Calculated properties

Crystal & Symmetry & Theory & E_form [eV per atom] \\
\hline
Pm15YSe8O48 & P1 & r2SCAN meta-GGA & -2.50 \\
hexagonal Cs2Mo3As3 & #187 & r2SCAN meta-GGA & -0.44 \\
CrAu5 & Cmmm & r2SCAN meta-GGA & -0.06 \\
hexagonal Ti4GaC3 & #194 & r2SCAN meta-GGA & -0.94 \\
orthorhombic CdBe2Se3 & #43 & r2SCAN meta-GGA & -0.83 \\
orthorhombic Ta8B11 & #63 & r2SCAN meta-GGA & -0.82 \\
hexagonal Nb3MoSe8 & #194 & r2SCAN+rVV10 & -0.93 \\
cubic MoIr3 & #221 & r2SCAN meta-GGA & -0.29 \\